{"compound": "amorphous Al3O3N", "system": "reaction Al-O + H2O → Al-OH + H-O of one molecule with one Al-O bond, at one 1.79 Å bond picked as typical, with the attacked Al bonded to 2 O and 2 N, and the leaving O to 3 Al at angles of 89° and 131° to the bond", "method": "PBE0-D3(BJ) on r²SCAN+rVV10 geometries", "remark": "the same calculation in r2SCAN+rVV10 missed its lab check on reaction energies; a learned potential made the glass; other bonds change too; the search is unsure in glasses with a metal; the attacked bond doesn't fully break", "E(product) − E(empty glass) − E(free molecule) [eV]": 0.82}
{"compound": "bare Si(001)-(2×1) surface, biaxial strain +1.5%", "system": "reaction In (second layer) + Si (top layer) → In (top layer) + Si (second layer) (direct exchange between the top two layers; the two bonded atoms swap places directly, with no adatom or vacancy to help), 2.44 nm² surface cell", "method": "r²SCAN+rVV10", "remark": "not checked against measurements", "energy change of the reaction [eV]": -0.61}